First-principles data

At the DFT-r2SCAN level, an O atom (bonded to 2 In and 2 Ga; 2.55 Å from the defect) at an O vacancy holding two H (charge 0; as two H on metals; the missing O was bonded to 3 In and 1 Zn; nearest metals In at 1.8 Å, Zn at 2.0 Å, In at 2.2 Å, In at 2.6 Å and Ga at 3.5 Å) in InGaZnO4 (amorphous) (remark: such values missed their lab check; a learned potential made the glass; includes a lasting rearrangement of the glass) shows a NQCC C_Q for ¹⁷O of -0.98 MHz and a ηQ of 0.22.